Computed values

r²SCAN+rVV10 run on CaMg2MnSe4 (Fmmm), As substituting for Se (next to 1 Ca, 4 Mg and 1 Mn), 1 in 16 finished: net spin moment of the cell = 1 μB, largest spin moment on one atom = 4.466 μB
r²SCAN+rVV10 run on HIOSr (P63mc, no. 186), S-for-I substitution, substitution level 1/8 finished: net spin moment of the cell = 0.990 μB, largest spin moment on one atom = 0.733 μB